Computed values

At the DFT-HSE06 level, the hexagonal HNiOCl (11-20) surface [P63mc] (8.3 Å film) shows a slab thickness between the outermost nuclei of 7.450 angstrom and a shortest nearest-neighbor distance of 0.960 angstrom. According to PBEsol+SOC, the cubic MnO2 (001) surface [Fd-3m] (4.0 Å film) (remark: not the ground state) has a largest on-site spin moment of 2.706 Bohr magnetons and a maximum absolute m_orb over all atomic sites of 0.017 Bohr magnetons. According to rVV10, a Ru atom occupying a Ta lattice site in 1T-TaS2 (11.1% Ru) has a density of states within about 0.4 eV of the Fermi energy of 0.415 states/eV per atom. According to MACE-MPA-0 (machine-learned potential), orthorhombic LaCu2Si2 [Fmmm] has a bulk modulus of 99 GPa. At the DFT-HSE06 level, a (100) film of InBiS2 (about 12 Å thick (on the ordered crystal's own axes)) shows a density of states within about 0.2 eV of the Fermi energy of 0.082 states/eV per atom. According to B3PW91, a Se atom occupying a Ga lattice site in wolframite-type GaTaO4 (1 in 4) (remark: doubtful: differences from other cells or methods may come from unequal k-meshes, smearings or other settings) has a largest on-site spin moment of 0.495 Bohr magnetons. According to SevenNet-0 (machine-learned potential), a Cl atom occupying a S lattice site (site 2 of 3) in hexagonal La3CuGeS7 [P63] (1 in 14) has a ΔE_sub of -0.5 eV. According to DFT-HSE06, a neutral Fe monovacancy in tetragonal CaFe4Al8 [I4/mmm] (26-atom cell, from the pure elements) (remark: doubtful: it includes the strain energy of another functional's geometry) has an E_f of 1.7 eV. According to MS-PBEl, monoclinic Ba4Au3 [C2/m] has a density of states within about 0.4 eV of the Fermi energy of 0.704 states/eV per atom. At the PET-OMat-S (machine-learned potential) level, Fe substituting for Cr in Cr2Pd9Zn [P4/mmm] (1 in 8) (remark: not the ground state) shows a ΔE_sub of 0.0 eV. At the HISS level, the orthorhombic La2OSe2 (110) surface [Cmc21] (8.0 Å film) shows a conduction band minimum below the vacuum level of 2.6 eV. According to v2-sregTM, the tetragonal CaRhPtGa2 (100) surface [P4/nmm] (4.2 Å film) (remark: doubtful) has a density of states within about 0.2 eV of the Fermi energy of 0.589 states/eV per atom.